We ran r²SCAN on α-In2Se3-type Al2S2Se QL, atomic order S-Al-Se-Al-S (bottom first) (homogeneous polarization reversal with the lattice held fixed) (remark: not checked against measurements) and found that its switching energy barrier is 94.36 meV per 5-atom cell.